Calculated properties

gaseous NbCl5(NH3), name: amminepentachloroniobium by ωB97X-D3(BJ) => largest Cl-Nb-N angle 179 degrees
bare Mo(110), N atom (bonded to H and 2 C, and to Mo of the surface) of intact adsorbed pyrrole, coverage 0.89 per nm² by PBEsol ΔSCF on r²SCAN+rVV10 geometries (remark: not checked against measurements) => core-level N 1s binding-energy shift (relative to N bonded to H and 2 C in gaseous pyrrole, after adding the adsorbate-free surface's work function) -1.58 eV
β-gallia, Li at an interstitial site, most stable configuration of each charge state by DD-r²SCAN (remark: not checked against measurements) => relaxation volume (charge +1, Fermi level at the valence band top) 5.6 Å³, relaxation volume (charge +1, Fermi level at the conduction band bottom) 12.8 Å³, slope of the formation energy with tensile biaxial strain in the (001) plane (charge +1, Fermi level at the valence band top) -149 meV/%, slope of the formation energy with tensile strain under uniaxial stress along [100] (charge +1, Fermi level at the valence band top) -98 meV/%
Bi at the Cu(111)/bilayer graphene coincidence interface, 1 solute per 0.66 nm², 12:13 surface-cell coincidence, twist 16.1°, graphene strain -1.5% and -1.5% by r²SCAN+rVV10 (remark: not checked against measurements; an idealized interface, with no sites tried inside the graphene) => segregation energy from a substitutional site in bulk Cu (negative if bound) (most stable site) -2.20 eV
gaseous WF5(OEt) by PBE0-D3(BJ) => shortest W-F distance (centre to ligand) 1.843 Å, longest W-F distance (centre to ligand) 1.857 Å, W-O distance (centre to ligand) 1.807 Å, intrinsic atomic orbital charge on the central W 2.38 e, Bader charge on the central W 3.49 e
aqueous hydrolysis of the silicon–nitrogen bond by H2O in silicon nitride modeled as the Si(OH)₃-NH₂ cluster, associative mechanism, in pure water, 6 extra water molecules treated explicitly by LC-ωPBE-D3(BJ)/SMD//B3LYP-D4 (remark: this method missed its lab check) => Gibbs energy of the product complex relative to the separated reactants (25 °C) -37.0 kJ/mol
hexagonal SiC (silicon carbide) in P6₃mc, P_Si substitutional defect at a (0001) double Shockley SF (DSSF) with (6,2) stacking, 4H polytype, Zhdanov notation read towards the Si face, charge state +1 by HSE06 on r²SCAN geometries (VASP) (remark: not checked against measurements; uncertain by about 0.01 eV from the potential step across the fault) => segregation energy (on the site nearest the fault plane, negative if bound, from the bulk's cubic site, from the side of the polar fault on which the guest's energy is lower) 0.098 eV, segregation energy (on the lowest site near the fault, negative if bound, from the bulk's cubic site, from the side of the polar fault on which the guest's energy is lower) 0.032 eV
process H₂O₂ + SiF₂(OH)(OSiH₃) → SiF₂(OH)(OOH) + SiH₃(OH) in the aqueous phase, purely implicit solvation in pure water, undissociated molecules at 1 M by PBE0-D3(BJ)/SMD//B3LYP-D4 (remark: checked against only a few measurements) => Gibbs energy of reaction at 25 °C 38.0 kJ/mol
bare Au(111), ordered monolayer of the thiol C4H10S (R-SH → RS* + ½ H2, R = butyl), 3.92 molecules per nm², 2 per cell by r²SCAN+rVV10 on rev-vdW-DF2 geometries (remark: not checked against measurements; without the herringbone reconstruction) => work function of the uncoated surface 5.30 eV
gas-phase reaction Al(EtCp)(CH3)2 → Al(EtCp)(CH3) + CH3 by ωB97M-V//PBE0-D3(BJ) (remark: not checked against measurements) => reaction enthalpy at 298 K 334.2 kJ/mol
2-atom Co cluster on chlorinated monoclinic HfO2(-111), with 2.3 terminal Cl and 6.9 bridging Cl per nm², putative ground state, reactive adsorption included by rev-vdW-DF2 (remark: the same calculation in r2SCAN+rVV10 missed its lab check; it reacts with the surface, and a lower structure may well be missing) => binding energy per atom against isolated adatoms (positive if bound) 0.93 eV, energy per atom relative to the bulk metal 1.92 eV, binding energy per atom against free atoms (positive if bound) 3.25 eV
densified SiO₂ glass, reaction Si-O + HF → Si-F + H-O of one molecule with one Si-O bond, one scissile bond of 1.65 Å selected for a low-lying transition state, with 4 O around the target Si and 2 Si around the leaving O, whose other bond is at 124° to it by r²SCAN+rVV10 (remark: not checked against measurements; the glass is a bond-switching model) => energy of the molecule beside the bond before it reacts (relative to the free gas and the empty glass) -0.10 eV
amorphous mixed oxide of indium, gallium and zinc in the atomic proportions 1:1:2, O atom (of a hydroxyl; neighbours Zn at 2.14 Å (which has 5 O), In at 2.18 Å (6 O), In at 2.37 Å (6 O); H at 0.967 Å; 0.97 Å from the defect) at interstitial H (charge +1; as a hydroxyl; nearest metals Zn at 2.5 Å, Zn at 2.6 Å, In at 2.7 Å, In at 2.8 Å and Ga at 2.9 Å), broadened by 1 eV, energy scale aligned to the experimental peak of ZnO by r²SCAN with half a core hole (remark: not checked against measurements; a learned potential made the glass; includes a lasting rearrangement of the glass) => peak cross-section of the O K-edge absorption (1st of 3 peaks) 1.14 Mb, peak cross-section of the O K-edge absorption (2nd of 3 peaks) 1.12 Mb, peak cross-section of the O K-edge absorption (3rd of 3 peaks) 0.54 Mb
gaseous Ru(CO)4(PF3) by ωB97M-V//PBE0-D3(BJ) => ground-state spin multiplicity 1
O vacancy occupied by a single H atom in amorphous In-Ga-Zn-O (In:Ga:Zn = 1:4:1), Ga–H configuration (1.54 Å), 2.31 Å between H and the closest O, charge state q = -1 by r2SCAN (remark: a learned potential made the glass; this method's wavenumbers just missed their lab check) => highest harmonic wavenumber of H 2032 cm-1, Bader charge of H -0.42 e
monoclinic (P21/c) HfO2 with Zr on 75% of the cation sites, stress-free, one quasi-random Zr24Hf8O64 cell by HSE06 on r²SCAN+rVV10 geometries (remark: not checked against measurements) => highest filled level relative to the polar Pca21 phase's (aligned at the anions) 0.01 eV, lowest empty level relative to the polar Pca21 phase's (aligned at the anions) -0.29 eV